DFT results

formula & symmetry & system & theory & remark & result \\
\hline
SiO$_2$(101) surface in the α-cristobalite phase with a silanol number of 4.9 OH/nm² (single silanols) & - & etch step (*O)2SiF2 + HBr(g) → (*O)SiBrF2 + *OH (HBr breaking the Si-O back bond; once the site has reacted with 1 HF), computational cell spanning 1.63 nm² in the surface plane & transition-state theory on r²SCAN+rVV10 & this method missed its lab check on barriers & log10 of the reaction rate per free site in s⁻¹ from the gas phase at 1 Torr and 25 °C -17.2; log10 of the reaction rate per free site in s⁻¹ from the gas phase at 1 Torr and 250 °C -9.1; log10 of the reaction rate per free site in s⁻¹ from the gas phase at 1 Torr and 600 °C -4.6; log₁₀[k(25 °C)/s⁻¹] for reaction from the adsorbed complex -13.8; log₁₀[k(250 °C)/s⁻¹] for reaction from the adsorbed complex -2.8; log₁₀[k(600 °C)/s⁻¹] for reaction from the adsorbed complex 3.1 \\
thermal ALD of CoSi on Co/Si-terminated CoSi(100) using the pulse sequence Co(acac)3/SiHCl$_3$/H$_2$ & - & doses: 10 Pa for 2 s then 100 Pa for 10 s then 100 Pa for 10 s, with 5 s purges, acac: acetylacetonate & a mean-field microkinetic model on rev-vdW-DF2 (worse than guessing on published processes) & this model missed its lab check; the model has no sink for the precursor's carbon, so any that stays limits growth; no sign that the precursor is stable; some by-products' volatility is assumed; the precursor may go on decomposing, so the real window may end far lower; the film may be impure & upper bound of the ALD temperature window, 50–400 °C scan 400 °C \\
(110)-oriented silicon in which every top surface atom carries one H atom & - & etch step (*Si)SiF3 + HF(g) → *SiH + SiF4(g) (HF breaking the last Si-Si back bond; once the site has reacted with 2 HF), computational cell spanning 1.25 nm² in the surface plane & rev-vdW-DF2//r²SCAN+rVV10 & not checked against measurements & adsorption energy of the pre-reaction complex (negative if exothermic) -0.19 eV \\
InGaZnO$_4$ & P2/m & native oxygen interstitial, cation-ordered cell, M = 1 μB at charge +1, M = 0 μB at charge 0 & r²SCAN & one charge would lose its carrier to a band; such values missed their lab check & ħω_eff, charge state q = +1, along the +1/0 configuration coordinate 22 meV; lattice relaxation energy in charge state 0, starting from the relaxed structure of charge state +1 1.13 eV; Huang–Rhys factor in charge state 0, starting from the geometry of charge state +1 30; ħω_eff, charge state q = 0, along the +1/0 configuration coordinate 33 meV; FWHM at 0 K of the luminescence from electron capture by a centre of charge +1 0.57 eV \\
complexation of aqueous [As(OH)$_3$] by H$_3$PO$_4$ to form [As(H$_2$PO$_4$)(OH)$_2$] with loss of H$_2$O & - & ligand, in any protonation state: phosphate & r²SCAN-D4/SMD//B3LYP-D4 with no outer waters & not checked against measurements, and ωB97M-V/SMD's mean absolute error on binding constants is 8.1 log units & log K value for the reaction at 25 °C -0.2 \\
Al(N(CH$_3$)$_2$)(Me-amd) dissociation to Al(N(CH$_3$)$_2$) + Me-amd on RhAl(110) (Al/Rh-terminated, all species adsorbed) & - & Me-amd: N,N'-dimethylacetamidinate & RPBE//rev-vdW-DF2 & - & intrinsic activation energy of the surface step, from the adsorbed reactant 1.28 eV \\
gas-phase dissociative ionization e⁻ + Ta(NtBu)H2 → TaH2⁺ + NtBu + 2 e⁻ & - & - & ωB97M-V//ωB97X-D3(BJ) & not checked against measurements & thermochemical threshold E$_{th}$(0 K) 13.65 eV \\
zinc blende AlN with Sb on 16.7% of the cation sites & - & stress-free, one quasi-random Al40Sb8N48 cell & r²SCAN+rVV10 & not checked against measurements & energy relative to the wurtzite phase 11.8 meV per formula unit \\
trilayer with MoSe$_2$ outer layers and a WSe$_2$ middle layer, arranged AbA CaC AcA starting from the lowest layer & - & stacking order: bottom → top, anions: uppercase, in-plane lattices: strained to match & r²SCAN+rVV10 & not checked against measurements & distance between neighboring atomic planes at the interface of layers 1 and 2 from the bottom 3.265 Å; distance between neighboring atomic planes at the interface of layers 2 and 3 from the bottom 3.261 Å \\
bare NiAl(110) & - & C atom (bonded to 3 H and C; one of 2 alike) of intact adsorbed HNEt2, coverage 1.08 per nm² & PBEsol ΔSCF on r²SCAN+rVV10 geometries & not checked against measurements; the hole is probably overscreened in this small cell & core-level C 1s binding-energy shift (relative to C bonded to 3 H and C in gaseous HNEt2, after adding the adsorbate-free surface's work function) -0.59 eV \\
interstitial O atom in the vicinity of the SiO$_2$/Si$_3$N$_4$ interface & - & z = 2.4 Å into a-Si$_3$N$_4$ (z = 0 at interface 1), nearest bonded atoms 2 Si at q = 0 and 2 Si at q = -2 & TASK & one site in one model; the same calculation in HSE06 missed its lab check & defect level (0/-2) above E$_V$ of a-Si$_3$N$_4$ 1.15 eV \\
Ca-substituted perovskite BaTiO$_3$ (5 Ca on Ba sites per 8 formula units) & - & one special quasirandom structure, stress-free & HSE06 on r²SCAN+rVV10 geometries & not checked against measurements; the perovskite cell's tilts and polarity may come from its cation order & E$_{form}$ from 0.375 perovskite-type BaTiO$_3$ and 0.625 perovskite-type CaTiO$_3$ 134.5 meV per formula unit \\
anatase (TiO$_2$) & - & beryllium substituting for titanium & HSE06 & the host's gap is unsure & charge-state transition level (+4/+1) referenced to the VBM 1.31 eV; charge-state transition level (+4/+1) under the CBM 2.37 eV \\
the gas-phase ligand exchange Rh(CH2CHCH2)3 + Al(CH3)2Cl → Rh(CH2CHCH2)2Cl + Al(CH2CHCH2)(CH3)2 & - & - & ωB97X-D3(BJ) & - & Δ$_r$S(298 K, 1 bar) 25.9 J/(mol K); ΔZPVE from reactants to products -3.6 kJ mol⁻¹ \\
Rh (fcc) sigma-7 (321)[$\bar{1}$11] symmetric tilt grain boundary with N solute & - & one impurity atom per 0.81 nm² & RPBE & the same calculation in r2SCAN missed its lab check & solute binding energy at the most stable site relative to an interstitial site in bulk Rh, negative if bound -0.85 eV \\
a 6-atom Cu cluster on Mo(110), with half a layer of O in threefold hollows (2×1) & - & lowest form found, unreacted with the surface & r²SCAN+rVV10 & this method missed its lab check; a larger cell may hold a lower, longer shape & per-atom dissociation energy of the supported cluster into isolated adatoms 0.33 eV; reaction energy for cluster(N) → cluster(N−1) + isolated adatom, all adsorbed 0.41 eV; excess energy per atom relative to the bulk metal 0.80 eV; cluster binding energy per atom with respect to atoms in vacuum (> 0 if bound) 3.34 eV; energy cost of dividing into two surface-bound clusters with 3 and 3 atoms 0.28 eV \\
layered hexagonal (held flat) Al0.67Sc0.33N with Y on 12.5% of the cation sites & - & stress-free, one quasi-random Al26Sc16Y6N48 cell & LDA & not checked against measurements & unit-cell edge length a 3.487 Å; cell length c 4.365 Å \\
wurtzite AlN with Mg on 16.7% of the cation sites and Hf on 16.7% of the cation sites & - & (0001) film at +2% biaxial strain, one quasi-random Al32Mg8Hf8N48 cell & r²SCAN+rVV10 & not checked against measurements & longitudinal wave velocity along the c axis at constant electric displacement 7.42 km/s \\
vitreous Al$_2$O$_3$ & - & reaction Al-O + CH3OH → Al-OCH3 + H-O of one molecule with one Al-O bond, scission of a representative 1.77 Å bond, with 5 O around the attacked aluminum and 3 Al around the leaving oxygen, whose other bonds lie 127° and 130° from it & r²SCAN+rVV10 & a learned potential made the glass & computed electronic gap of the cell at k = 0 before the gas molecule enters 4.36 eV \\
amorphous In-Ga-Zn oxide (In:Ga:Zn = 2:1:2) & - & O atom (neighbours Ga at 1.92 Å (which has 5 O), Ga at 2.05 Å (5 O), In at 2.40 Å (7 O), In at 2.44 Å (6 O)), defect-free, quenched sample 1, 1 eV broadening, energy scale calibrated to ZnO's measured peak & r²SCAN with a full core hole & such values missed their lab check; a learned potential made the glass & O K-edge XANES onset energy at σ = 0.25 Mb 531.96 eV; centroid energy of the O K-edge absorption spectrum between 528 and 548 eV 538.36 eV; photon energy of the 1st of 2 absorption maxima at the oxygen K edge 533.7 eV; O K-edge absorption peak energy (2nd of 2 peaks) 538.3 eV \\
CaCu$_4$In & F$\bar{4}$3m & - & LAK & not checked against measurements & S$_F$, summed over both spins 25.6 Å⁻²; average carrier speed at the Fermi level 6.16 ×10⁵ m/s; g(E$_F$), electronic density of states per atom at the Fermi level 0.472 states/(eV atom) \\
the asymmetric 52.2° grain boundary (5 -11 3)/(-5 -9 7) (Σ31) in fluorite CoSi2 & - & - & RPBE & not checked against measurements; may depend on the cell's size & GB energy 1.07 J/m^2 \\
ligand redistribution ZnCl$_2$(g) + Si$_2$H$_6$(g) → ZnHCl(g) + SiH$_3$SiH$_2$Cl(g) & - & - & r²SCAN-D4//ωB97X-D3(BJ) & not checked against measurements & 298 K reaction enthalpy 23.5 kJ mol⁻¹ \\
interstitial O in amorphous In-Ga-Zn oxide (In:Ga:Zn = 4:2:3) & - & at a site where it rests at charge 0 as a peroxide ion, with O bonded to Ga at 1.96 Å, Zn at 2.07 Å, and O bonded to Zn at 2.19 Å, In at 2.29 Å, In at 2.37 Å & r²SCAN & a learned potential made the glass; not checked against measurements, and a related check on crystals missed; a single hole may be bound too weakly; one site in one model & charge-state transition level (0/-1) under the CBM 0.18 eV; charge-state transition level (-1/-2) under the CBM 0.54 eV; charge-state transition level (0/-1) referenced to the VBM 0.99 eV; charge-state transition level (-1/-2) referenced to the VBM 0.63 eV \\